Within PBE, the neutral point defect Ge_{Ti} (site 2 of 2) in orthorhombic ordered TiSi₀.₇₅Ge₀.₂₅ (Fmmm) (calculated in a cell of 32 atoms) is found to have a DOS within ~0.4 eV of E_F of 0.634 states/eV per atom.
Within PBE, cubic FeBaO₃ (Pm-3m) is found to have a DOS within ~0.4 eV of E_F of 0.227 states/eV per atom, a near-E_F spin polarization of -19.95 % and a largest local magnetic moment (spin contribution) of 2.845 μ_B.
Within LDA, the (110) surface plane of cubic AlFe (Pm-3m) (film 10.1 angstroms in thickness) (remark: doubtful: it includes the strain energy of another functional's geometry) is found to have a surface energy σ of 2.56 J m⁻².
A neutral S-on-Ta antisite in MoTaS2Se2 (P3m1) (24-atom cell, from the pure elements) was studied in PBE+D3(BJ), where its formation energy equals 4.27 eV.